| Crystal | Space group | System | Method | Result |
|---|---|---|---|---|
| GaAs | F-43m, #216 | under equibiaxial tensile strain in the (110) plane, relaxed along the normal | RPBE | mean in-plane true stress (at 12% biaxial strain) 8.92 GPa; mean in-plane true stress (at 14% biaxial strain) 9.28 GPa; mean in-plane true stress (at 16% biaxial strain) 9.39 GPa; mean in-plane true stress (at 18% biaxial strain) 9.35 GPa; mean in-plane true stress (at 20% biaxial strain) 9.06 GPa |
| WSi2 | I4/mmm, #139 | C11b structure, equibiaxial tension in the (110) plane, out-of-plane stress relaxed | RPBE | mean in-plane true stress (at 0.8% biaxial strain) 4.19 GPa; mean in-plane true stress (at 2% biaxial strain) 9.77 GPa; mean in-plane true stress (at 4% biaxial strain) 17.3 GPa; mean in-plane true stress (at 6% biaxial strain) 23.0 GPa; mean in-plane true stress (at 8% biaxial strain) 27.2 GPa |